Formula; Symmetry; Method; ⟨d⟩ from the Ir site to its 10 NNs [angstrom]
Ir3NiSi4; Pm; DFT (PBEsol); 2.610
IrNi3GeSi3; Pm; r2SCAN meta-GGA; 2.580
PdIr3SiGe3; Pm; DFT (PBEsol); 2.683
IrPdGeSi; Pm; DFT-LDA; 2.636
PtIrNi2Si4; Pm; DFT (PBEsol); 2.551